Ta$_2$VSe$_6$ [C2/m] by r2SCAN+rVV10 => V$_{zz}$(Ta) -14.1 ×10²¹ V/m², EFG asymmetry (Ta) 0.27, abs(C$_Q$) for Ta 1078 MHz, frequency of the uppermost Ta NQR line 229 MHz, V$_{zz}$(V) -2.43 ×10²¹ V/m², EFG asymmetry (V) 0.60